With DFT (r2SCAN), we obtain for LiLuGe2O6 (P-31c) a volume per atom of 10.1 A^3/atom. Calculations on orthorhombic DyMg7 (Cmcm, no. 63) with DFT-PBE yield a volume per atom of 24.0 A^3/atom. Calculations on monoclinic Cs3NaLiF5 (Cm, no. 8) with r2SCAN0 yield a volume per atom of 20.5 A^3/atom. With DFT (r2SCAN), we obtain for monoclinic KAuBr3 (C2/m, no. 12) a volume per atom of 33.0 A^3/atom. With DFT (r2SCAN), we obtain for Re2AsO6 (C2/c) a volume per atom of 11.8 A^3/atom. With DFT-PBE, we obtain for LaNi (Cmcm) a volume per atom of 23.1 A^3/atom. Calculations on orthorhombic Rb2Mn3S4 (Ibam, no. 72) with DFT (r2SCAN) yield a volume per atom of 24.7 A^3/atom. With r2SCAN+rVV10, we obtain for orthorhombic Cs4FeN2I2 (Immm, no. 71) a volume per atom of 40.3 A^3/atom.